{"formula": "3C-SiC", "sg": "F-43m", "case": "Ag on Si's site, 3C polytype, charge 0, spin 3/2, about Td symmetry, nucleus: Si with 4 C at 1.89 Å, 5.34 Å from the atom with the most spin, mean of 12 alike", "xc": "HSE", "remark": "the isotropic part lacks core polarization", "isotropic part of the ²⁹Si hyperfine tensor [MHz]": 0.50, "axial component b of the ²⁹Si hyperfine tensor (A∥ = a + 2b) [MHz]": -0.05}